First-principles data

1. monoclinic ZnCdSSe in Cm, monoclinic, (001) plane strained biaxially by +1%, remaining dimensions unchanged: Stillinger-Weber (force field) energy relative to the unstrained structure 2.327 meV per atom, average of the two in-plane principal stresses (tension taken as positive) 1.546 GPa